First-principles data

We ran HSE06 ΔSCF on r²SCAN geometries on an O atom (of a hydroxyl; neighbours Ga at 1.93 Å (which has 5 O), In at 2.30 Å (6 O); H at 0.967 Å; 0.97 Å from the defect) at interstitial H (charge +1; as a hydroxyl; nearest metals Ga at 2.4 Å, In at 2.8 Å, Ga at 2.8 Å, Ga at 3.0 Å and In at 3.1 Å) in a-InGaZnO (In:Ga:Zn = 1:4:1) (remark: a learned potential made the glass; without the cell's charged background, about 0.2 eV higher per unit of positive charge) and found that its ΔEB(O 1s) with respect to the pristine-film O average is 1.40 eV. When the reaction N(g) → N(surface) on initially bare Al(100), after adsorbing 9.4 N per nm² (1.27 nm² cell) is calculated with RPBE//r²SCAN+rVV10 (remark: r2SCAN+rVV10 missed its lab check; a rebuilt layer, which a real surface needn't reach), the mean energy of reaction for building up this coverage from zero is -6.52 eV.